We ran r2SCAN on Bi diffusion by exchange with a vacancy in VN (P-6m2, No. 187) (substitutional on the N site, paired with a N vacancy, chemical potentials limited by the elemental phases or spontaneous vacancy formation, competing compounds neglected) (remark: this method missed its lab check; a structure wasn't relaxed in its final electronic state; an upper bound; diffusion in real samples may be far faster) and found that its activation energy of diffusion with equilibrium vacancies (V-rich) is 4.46 eV and its activation energy of diffusion with equilibrium vacancies (N-rich) is 7.17 eV.
When Mg diffusion by exchange with a vacancy in ZrB2 (P6/mmm, No. 191) (substitutional on the Zr site, paired with a Zr vacancy, chemical potentials limited by the elemental phases or spontaneous vacancy formation, competing compounds neglected) is calculated with optB86b-vdW on r²SCAN geometries (remark: the same calculation in r2SCAN missed its lab check; may not be converged with the cell's size; diffusion in real samples may be far faster), the activation energy of diffusion with equilibrium vacancies (Zr-rich) is 10.89 eV and the activation energy of diffusion with equilibrium vacancies (B-rich) is 7.73 eV.
When Mg migration by the vacancy mechanism in PtAl2 (Fm-3m) (on Al's site, paired with a vacancy of Al, rich limits set by the pure elements or spontaneous vacancies, ignoring other compounds) is calculated with r2SCAN (remark: this method missed its lab check; diffusion in real samples may be far faster), the activation energy of diffusion with equilibrium vacancies (Pt-rich) is 1.94 eV and the activation energy of diffusion with equilibrium vacancies (Al-rich) is 3.39 eV.
When Ir diffusion by exchange with a vacancy in TiC (Fm-3m, No. 225) (substitutional on the C site, paired with a C vacancy, chemical potentials limited by the elemental phases or spontaneous vacancy formation, competing compounds neglected) is calculated with optB86b-vdW on r²SCAN geometries (remark: the same calculation in r2SCAN missed its lab check; diffusion in real samples may be far faster), the activation energy of diffusion with equilibrium vacancies (Ti-rich) is 1.98 eV and the activation energy of diffusion with equilibrium vacancies (C-rich) is 2.84 eV.
We ran r2SCAN on Os diffusion by exchange with a vacancy in NiAl (Pm-3m, No. 221) (substitutional on the Ni site, paired with a Ni vacancy, chemical potentials limited by the elemental phases or spontaneous vacancy formation, competing compounds neglected) (remark: this method missed its lab check; diffusion in real samples may be far faster) and found that its activation energy of diffusion with equilibrium vacancies (Ni-rich) is 4.98 eV and its activation energy of diffusion with equilibrium vacancies (Al-rich) is 3.92 eV.
We ran optB86b-vdW on r²SCAN geometries on Ni diffusion by exchange with a vacancy in NbSi2 (P6222, No. 180) (substitutional on the Si site, paired with a Si vacancy, chemical potentials limited by the elemental phases or spontaneous vacancy formation, competing compounds neglected) (remark: the same calculation in r2SCAN missed its lab check; diffusion in real samples may be far faster) and found that its activation energy of diffusion with equilibrium vacancies (Nb-rich) is 2.42 eV and its activation energy of diffusion with equilibrium vacancies (Si-rich) is 3.22 eV.
When Ir diffusion by exchange with a vacancy in RhAl (Pm-3m, No. 221) (substitutional on the Rh site, paired with a Rh vacancy, chemical potentials limited by the elemental phases or spontaneous vacancy formation, competing compounds neglected) is calculated with PBEsol on r²SCAN geometries (remark: the same calculation in r2SCAN missed its lab check; diffusion in real samples may be far faster), the activation energy of diffusion with equilibrium vacancies (Rh-rich) is 6.11 eV and the activation energy of diffusion with equilibrium vacancies (Al-rich) is 4.17 eV.
When Hf diffusion by exchange with a vacancy in NiSi (Pnma, No. 62) (Ni-substitutional, in a pair with V_Ni, axes chosen so that c > a > b, rich limits at Δμi = 0 or zero vacancy formation energy, whichever is reached first, without other compounds) is calculated with RPBE on r²SCAN geometries (remark: the same calculation in r2SCAN missed its lab check; an upper bound; diffusion in real samples may be far faster), the activation energy of diffusion with equilibrium vacancies (Ni-rich) is 3.16 eV and the activation energy of diffusion with equilibrium vacancies (Si-rich) is 2.23 eV.